{"compound": "MgF2(110)", "system": "ligand transfer F* + Hhfac → hfac* + HF, which hands hfac to a top Mg atom (originally bonded to 5 F), 1.58 nm² cell", "method": "rev-vdW-DF2//r2SCAN+rVV10", "remark": "not checked against measurements; the product has a lower form", "reaction energy (from the separated reactants to the separated products) [eV]": 0.34}
{"compound": "amorphous hydrogenated silicon carbonitride (a-SiCN:H) containing 21 at.% hydrogen (Si46N32C26H28 model)", "system": "one triplet O2 molecule, at one cell's lowest site, centred 2.49 Å from the nearest atom of the undisturbed glass, closest contact O to H 2.44 Å", "method": "r2SCAN on r2SCAN+rVV10 geometries", "remark": "not checked against measurements; the glass is a bond-switching model; the search can miss sites where the gas takes an electron or reacts; for the intact gas, which may also react with the glass", "solution energy (from the free gas, negative if bound) [eV]": -0.05}
{"compound": "the reaction SiF* + H* → HF* + Si* on Ir(111)", "method": "RPBE//rev-vdW-DF2", "remark": "not checked against measurements", "reaction energy (each species adsorbed separately) [eV]": 1.92}
{"compound": "amorphous Si3N4 surface with 4.3 NH2 nm⁻² and 4.3 NH nm⁻²", "system": "reaction Mo(CO)6 → Mo(CO)5* + CO at a full inhibitor layer of benzenethiol (bound by PhSH + NH2* → C6H5S* + NH3; 3.4 per nm²), less one molecule per cell,, 1.16 nm² cell, gas at 10 Pa", "method": "transition-state theory on ωB97M-V//r2SCAN+rVV10", "remark": "not checked against measurements; an unconfirmed saddle; its edge-sharing tetrahedra may be unusually reactive; one patch of a glass that a learned potential made; the slab has a lower form; with estimated vibrations", "log10 of the net rate per site in s⁻¹, ignoring competing reactions (150 °C)": -12.7, "log10 of the net rate per site in s⁻¹, ignoring competing reactions (250 °C)": -10.5, "log10 of the net rate per site in s⁻¹, ignoring competing reactions (350 °C)": -8.9}
{"compound": "a-InGaZnO4 at a low density of 5.24 g/cm³", "system": "O atom (neighbours Ga at 1.79 Å (which has 4 O), Ga at 1.87 Å (5 O), Zn at 1.91 Å (4 O)), defect-free, quenched sample 3", "method": "HSE06 ΔSCF on r2SCAN geometries", "remark": "not checked against measurements; a learned potential made the glass", "core-level O 1s binding-energy shift (relative to its element's mean in the defect-free film) [eV]": -0.28}
{"compound": "Si(100)-(2×1) with H-Si-Si-H surface dimers (one H per dimer atom)", "system": "reaction SiH3(NSi2H6) → SiH3* + NSi2H6* (opening one of the surface's Si-Si bonds), 1.18 nm² cell", "method": "optB88-vdW//r2SCAN+rVV10", "remark": "r2SCAN+rVV10 missed its lab check on barriers", "activation barrier (from the adsorbed state) [eV]": 1.85, "transition-state energy (relative to the separated reactants) [eV]": 1.27}
{"compound": "amorphous In-Zn mixed oxide with a molar In-to-Zn ratio of 1:1", "system": "O atom (bonded to 3 In and 1 Zn at 2.06 to 2.27 Å), defect-free, quenched sample 3", "method": "DFT (r2SCAN)", "remark": "such values missed their lab check; a learned potential made the glass", "quadrupole coupling C_Q of ¹⁷O [MHz]": -1.92, "field-gradient asymmetry η": 0.37}
{"compound": "tetragonal AlRe2", "space_group": "I4/mmm, No. 139", "system": "O_i", "method": "DFT-PBEsol", "remark": "not checked against measurements", "formation energy relative to that of O's most stable site (extreme Re-rich limit, where a native defect costs no energy) [eV]": 0.00, "formation energy relative to that of O's most stable site (extreme Al-rich limit, where a native defect costs no energy) [eV]": 0.00, "formation energy relative to that of O's most stable site (chemical potentials midway between their two extremes) [eV]": 0.00}
{"compound": "fluorinated rutile SnO2(110) surface (4.7 terminal and 4.7 bridging F per nm²) after adsorption of 4.7 HF per nm²", "system": "removal of one surface atom as H2O(g), 1.29 nm² cell", "method": "rev-vdW-DF2//r2SCAN+rVV10", "remark": "not checked against measurements; a rebuilt layer, which a real surface needn't reach; an upper bound; sensitive to the slab's thickness", "removal energy (at the easiest site found, with any ligands taken from the surface) [eV]": 0.96}
{"compound": "(110) surface of CsCl-type OsAl after random deposition of 15.7 O atoms per nm² and annealing", "system": "mean of 2 samples, 102 Å² surface cell", "method": "PBEsol+SOC + Boltzmann transport", "remark": "the same calculation in r2SCAN missed its lab check on pure metals; the bare face reconstructs in this cell", "diffuseness 1 - p of electron scattering (share of drift momentum lost, 0 if specular)": 0.685, "added resistivity times thickness per surface of a thick film (averaged over current directions) [μΩ cm nm]": 7.97, "added resistivity times thickness per surface of a thick film (current along [001]) [μΩ cm nm]": 6.02, "added resistivity times thickness per surface of a thick film (current along [1-10]) [μΩ cm nm]": 9.90}
{"compound": "zinc-blende Ge0.5Si0.5", "system": "Ta_Si, ordered model, charge +1, Ta relaxed off the site, like an interstitial beside a vacancy", "method": "DFT (r2SCAN)", "displacement of Ta from the lattice site [Å]": 2.17}
{"compound": "the reaction cyclo[CH(SiCl2)CHCHCHCH]* → cyclo[CH(SiCl)CHCHCHCH]* + Cl* on Si-terminated CoSi2(111)", "method": "harmonic transition-state theory on rev-vdW-DF2", "remark": "this method missed its lab check on barriers", "log10 of the forward rate constant in s⁻¹ (200 °C)": 9.4, "log10 of the forward rate constant in s⁻¹ (300 °C)": 10.1, "log10 of the forward rate constant in s⁻¹ (400 °C)": 10.5, "log10 of the backward rate constant in s⁻¹ (300 °C, per site at unit coverages)": 10.4}